r²SCAN run on In3SbSeS (#63) finished: density = 6.292 g/cm3, mean nearest-neighbor separation = 2.761 angstrom, unit-cell parameter a = 5.928 angstrom, cell length b = 17.32 angstrom, lattice parameter c = 5.935 angstrom, average nearest-neighbor distance around Se (CN = 6) = 2.964 angstrom
r2SCAN+rVV10 run on Sn2Sc2S5 (#164) (remark: without LO-TO splitting) finished: highest-frequency Γ mode without LO–TO splitting = 337 1/cm